{"compound": "fluorine-terminated silicon (100) in the 2×1 reconstruction (one F at each end of every dimer)", "system": "one impact of a neutral 25 eV Cl atom, incident along the normal, aimed at a point 0.1 Å from the highest Si atom, on a line that passes 0.59 Å from F 1.5 Å above the top and 0.10 Å from Si at the top, slab at 0 K, depths below the host's highest atom, negative above it", "method": "r²SCAN molecular dynamics", "remark": "one trajectory, not a mean", "kinetic energy of the slab (at 34.1 fs) [eV]": 15.67, "kinetic energy of the slab (at 44.4 fs) [eV]": 16.49, "kinetic energy of the slab (at 140.9 fs) [eV]": 6.16, "kinetic energy of the slab (at 251.8 fs) [eV]": 8.16, "kinetic energy of the slab (at 338 fs) [eV]": 7.51, "kinetic energy of the slab (at 456.8 fs) [eV]": 5.73}
{"compound": "alpha-Al₂O₃", "system": "N_O-F_O complex, charge -1, spin 1/2, about C1 symmetry, nucleus: O with 4 Al at 1.86 to 1.90 Å, 1.87 Å from the atom with the most spin", "method": "HSE06", "remark": "this charge is never the stable one; the sign means little, as η is near 1", "quadrupole coupling eQVzz/h of ¹⁷O [MHz]": -1.96, "field-gradient asymmetry η": 0.99}
{"compound": "In impurity at the bcc Mo Σ7 (321)[-111] symmetric tilt GB", "system": "substituting on the most compressed Mo site, one solute atom per 0.93 nm²", "method": "r2SCAN", "remark": "this method missed its lab check", "segregation energy from a substitutional site in bulk Mo (negative if bound) [eV]": -0.35}
{"compound": "Hf₀.₅Zr₀.₅O₂ (polar orthorhombic, No. 29) doped with Ca and Ta on 6.25% and 12.5% of the cation sites respectively", "system": "stress-free, one quasi-random Hf13Zr13Ta4Ca2O64 cell", "method": "LDA", "remark": "not checked against measurements", "mean optical permittivity": 5.37}